DFT results

Formula  Space group  expt.  Theory  Remark  Magnetic moment [μB per atom]
YFeAl  R-3m  YFeAl (MgZn2 type, P63/mmc): saturation moment per atom 0.033 μB  r²SCAN  -  0.00
zircon-type europium(III) phosphate  -  -  r²SCAN  the magnetic order is undecided  1.00
lithium metaborate  No. 115  -  HSE  -  0.00
AlCa2SbO6  No. 148  -  r²SCAN  -  0.00
RbKC2  Pnma  -  r²SCAN  -  0.00
Rb2NaCrCl6  Fm-3m  -  r2SCAN+U  -  0.00
VB2  I41/amd  -  GGA-PBE  -  0.00
beryllium selenide  No. 136  -  HSEsol  -  0.00
yttrium(III) hydroxide  No. 4  -  r2SCAN+rVV10  -  0.00
RhAsS  No. 31  -  r²SCAN  -  0.00
SrRh3Sn2 intermetallic  No. 191  -  r²SCAN  -  0.00
lithium magnesium germanide Li2MgGe5  No. 122  -  r²SCAN  -  0.00
strontium tantalum oxide Sr4Ta2O9  No. 164  -  GGA-PBE  -  0.00
actinium protactinium oxide AcPaO4  No. 12  -  r²SCAN  -  0.00
cesium iron oxide CsFeO2  No. 122  -  r2SCAN+U+rVV10  -  0.00
Ce3NiSb6  C2/m  -  r²SCAN  -  0.07